Calculated properties

6H SiC(10-10) on Fm-3m PbSe(100) by r2SCAN+rVV10 with HSE06 band edges → valence band offset (SiC relative to PbSe) -1.35 eV
P21/c La2SiO5(010) on Pnnm In4Te3(010) by r2SCAN+rVV10 with HSE06 band edges → valence band offset (La2SiO5 relative to In4Te3) -3.29 eV, conduction band offset (La2SiO5 relative to In4Te3) 2.48 eV
tetragonal MgSiAs2(100) grown on orthorhombic CsS(011) by r2SCAN+rVV10 with HSE06 band edges → valence band offset (MgSiAs2 relative to CsS) 0.52 eV, conduction band offset (MgSiAs2 relative to CsS) -0.43 eV
hexagonal SrIn2P2(10-10) grown on rhombohedral KDyS2(10-14) by r2SCAN+rVV10 with HSE06 band edges (remark: 4f levels left out) → valence band offset (SrIn2P2 relative to KDyS2) 2.59 eV, conduction band offset (SrIn2P2 relative to KDyS2) 0.43 eV
F-43m InSb(110) on P4mm BaTiO3(110) by r2SCAN+rVV10 with HSE06 band edges → valence band offset (InSb relative to BaTiO3) 2.98 eV, conduction band offset (InSb relative to BaTiO3) -0.21 eV
Immm K2PtS2(001) on I41/amd TiO2(101) by r2SCAN+rVV10 with HSE06 band edges → valence band offset (K2PtS2 relative to TiO2) 3.01 eV, conduction band offset (K2PtS2 relative to TiO2) 1.82 eV
P63/mmc InGaO3(0001) on R3m InSe(0001) by r2SCAN+rVV10 with HSE06 band edges → valence band offset (InGaO3 relative to InSe) -1.33 eV, conduction band offset (InGaO3 relative to InSe) 0.84 eV
F-43m CuBr(100) on I-42d ZnGeAs2(100), fit 2 by r2SCAN+rVV10 (remark: not checked against measurements) → valence band offset (CuBr relative to ZnGeAs2) 0.44 eV, conduction band offset (CuBr relative to ZnGeAs2) 0.71 eV